Calculated properties

[PBE+D4] w-BN, +1.2% biaxial strain parallel to (0001): frequency of the lowest Γ-point optical mode (negative values denote imaginary frequencies) = 471.5 cm⁻¹